CsCOF3 in P21/c
functional: DFT (r2SCAN)
electron band mass: 0.55 mₑ

La2Pt4GeSb3 in P-4m2
functional: DFT (r2SCAN)
imaginary dielectric function ε$_{2}$ (interband only) at 0.5 eV: 44
imaginary dielectric function ε$_{2}$ (interband only) at 0.75 eV: 27
imaginary dielectric function ε$_{2}$ (interband only) at 1 eV: 23
imaginary dielectric function ε$_{2}$ (interband only) at 1.25 eV: 18
imaginary dielectric function ε$_{2}$ (interband only) at 1.5 eV: 16
imaginary dielectric function ε$_{2}$ (interband only) at 2 eV: 16

ordered Na$_{0.5}$Li$_{0.5}$BNH$_{5}$ in P-1
functional: r2SCAN+rVV10
elastic stiffness C44: 12.9 GPa
elastic stiffness C55: 12.6 GPa
elastic stiffness C66: 2.6 GPa
elastic stiffness C14: -2.4 GPa
elastic stiffness C15: -0.3 GPa
elastic stiffness C16: 3.3 GPa

MgNa$_{2}$O$_{4}$Si in Pc
functional: DFT (r2SCAN)
average QTAIM charge of Na: 0.87 e
average QTAIM charge of Mg: 1.74 e
average QTAIM charge of Si: 3.30 e
average QTAIM charge of O: -1.70 e

Nb$_{2}$O$_{18}$P$_{4}$Ra$_{3}$ in P-1
functional: DFT (r2SCAN)
electric field gradient V$_{zz}$ at Nb: 5.14 ×10²¹ V/m²
electric field gradient asymmetry η at the niobium nucleus: 0.91
magnitude of C$_{Q}$(Nb): 39.8 MHz
highest NQR transition frequency for Nb: 6.17 MHz

CrPd6Te in P4/mmm
functional: DFT (r2SCAN)
electronic density of states N(E$_{F}$) with SO coupling: 0.97 per eV per atom

intermetallic ScAg$_{2}$Ga$_{2}$ in R-3m
functional: DFT (r2SCAN)
electric field gradient V$_{zz}$ at Sc: 0.01 ×10²¹ V/m²
electric field gradient V$_{zz}$ at Ag: 2.24 ×10²¹ V/m²
electric field gradient asymmetry η at the silver nucleus: 0.00
electric field gradient V$_{zz}$ at Ga: 6.39 ×10²¹ V/m²
electric field gradient asymmetry η at the gallium nucleus: 0.00
magnitude of C$_{Q}$(Ga): 26.4 MHz

CaFeN$_{3}$ (calcium iron nitride) in Cmcm
functional: DFT (r2SCAN)
formation energy from the elements: -0.44 eV per atom